DFT results

Formula; Symmetry; Case; Method; Result
W₂MoVS₈; Pmm2; Sb-for-W substitution (site 1 of 2), 1 out of 4; LDA; electronic DOS in a window of about ±0.4 eV centered on the Fermi energy 0.371 states/eV per atom
WGeSi; Fmm2; neutral Si-on-Ge antisite (next to 1 Ge, 4 Si and 5 W), 27-atom cell; AM05; electronic DOS in a window of about ±0.4 eV centered on the Fermi energy 0.201 states/eV per atom
CuZnO₂; Pmma; neutral Cu-on-Zn antisite, 32-atom host supercell; PBE; electronic DOS in a window of about ±0.4 eV centered on the Fermi energy 0.327 states/eV per atom
Na₂CdPb; F4̄3m; neutral Pb-on-Cd antisite, 32-atom host supercell; PBE; electronic DOS in a window of about ±0.4 eV centered on the Fermi energy 0.296 states/eV per atom
TaW3; Fm-3m; neutral W vacancy (next to 4 Ta and 4 W), 32-atom cell; PBEsol; electronic DOS in a window of about ±0.4 eV centered on the Fermi energy 0.528 states/eV per atom
NaGa₄; I4/mmm; neutral B interstitial, 25-atom host supercell; LDA; electronic DOS in a window of about ±0.4 eV centered on the Fermi energy 0.278 states/eV per atom
PdNi₃; P4/mmm; Ag-for-Pd substitution, dopant: Ag, 25%; r2SCAN; "electronic DOS in a window of about ±0.4 eV centered on the Fermi energy 1.208 states/eV per atom; net spin magnetic moment per cell 9.735 Bohr magnetons; largest single-site spin moment (m_max) 0.829 Bohr magnetons"
SrPbNb₂O₆; Fm3̄m; -; PBEsol; "electronic DOS in a window of about ±0.4 eV centered on the Fermi energy 0.292 states/eV per atom; Voigt–Reuss–Hill shear modulus 59.11 GPa; Hill Young's modulus E_H 160.9 GPa; highest Γ-point phonon frequency of the simulation cell 754.3 cm-1; isotropic Poisson ratio (VRH) 0.361; polycrystalline P-wave velocity 6.091 km/s"